When Ga₂AgLiSe₃Te (space group P1) is calculated with DFT-LDA (remark: doubtful: it includes the strain energy of another functional's geometry), the ΔHf is -0.57 eV per atom.
We ran hybrid DFT (HSE06) on Ru2C (space group Pnnm) and found that its ΔHf is 0.29 eV per atom.
We ran SCAN on potassium magnesium vanadium oxide (KMgVO₄) (space group Cmcm) (remark: doubtful: it includes the strain energy of another functional's geometry) and found that its ΔHf is -2.68 eV per atom.
We ran hybrid DFT (HSE06) on molybdenum tantalum vanadium carbide (Mo₂TaVC₄) (space group R3̄m) and found that its ΔHf is -0.22 eV per atom.
We ran r2SCAN+rVV10 on Sc2Sb (space group P4/nmm) and found that its ΔHf is -0.91 eV per atom.
When potassium hafnium bromide (K₂HfBr₆) (space group C2/m) is calculated with DFT (r2SCAN), the ΔHf is -1.95 eV per atom.
When ScTiB4 (space group P6/mmm) (2 + 2 superlattice) is calculated with RPA@r2SCAN, the ΔHf is -0.95 eV per atom.
When the Zr-Al compound Zr₃Al (space group Pmmn) is calculated with AM05 (remark: doubtful: it includes the strain energy of another functional's geometry), the ΔHf is -0.26 eV per atom.
We ran DFT-LDA on TiSi₃C₄ (space group R3m) (remark: doubtful: it includes the strain energy of another functional's geometry) and found that its ΔHf is -0.16 eV per atom.
We ran PET-OMAD-S+D3(BJ) (machine-learned potential) on Cd₄SSeTe₂ (space group P4̄2m) and found that its ΔHf is -0.40 eV per atom.
We ran hybrid DFT (HSE06) on CsAuF6 (space group R-3m) and found that its ΔHf is -1.55 eV per atom.
We ran BEEF-vdW on strontium silver oxide (SrAgO₂) (space group C2/m) and found that its ΔHf is -1.58 eV per atom.
We ran DFT-LDA on Al₂AsSb (space group R3m) and found that its ΔHf is -0.27 eV per atom.
When strontium lanthanum silver selenide (SrLaAgSe₃) (space group Cmcm) is calculated with DFT (PBEsol), the ΔHf is -1.56 eV per atom.
When In₅PAs₂Sb₂ (space group C2/m) is calculated with DFT (r2SCAN), the ΔHf is -0.09 eV per atom.
We ran PET-OMat-S (machine-learned potential) on mercury gallium selenide (HgGa₂Se₂) (space group R3̄m) (remark: doubtful: it relaxed to a cell whose proportions differ from the given one's by over 8%) and found that its ΔHf is -0.46 eV per atom.
When the Ta-Hf-W compound TaHf₂W₃ (space group P4/mmm) is calculated with DFT-LDA, the ΔHf is 0.06 eV per atom.
We ran PET-OMAD-S (machine-learned potential) on the Ti-Nb-W-Al compound TiNbWAl₉ (space group Fmm2) and found that its ΔHf is -0.33 eV per atom.
When tantalum vanadium nitride (TaV₂N) (space group C2/m) is calculated with PET-OMat-S (machine-learned potential), the ΔHf is -0.76 eV per atom.
When WTiS₂Te₂ (space group P6̄m2) is calculated with vdW-DF-C09 (remark: doubtful: it includes the strain energy of another functional's geometry), the ΔHf is -0.71 eV per atom.
We ran DFT (PBEsol) on the Zr-Cu-Zn compound Zr₂CuZn (space group P4/mmm) and found that its ΔHf is -0.20 eV per atom.
When niobium iridium germanide (NbIrGe) (space group P6̄m2) is calculated with hybrid DFT (HSE06), the ΔHf is -0.70 eV per atom.
We ran hybrid DFT (HSE06) on cesium rubidium gold bromide (CsRbAuBr) (space group F4̄3m) and found that its ΔHf is -1.05 eV per atom.
We ran DFT (PBEsol) on calcium platinum iron silicide (CaPtFeSi₂) (space group I4̄m2) and found that its ΔHf is -0.78 eV per atom.